DFT results

compound; symmetry; theory; volume per atom [Å3/atom]
GaZnNi₂Y₄; R3̄m, No. 166; PET-OMat-S (machine-learned potential); 21.1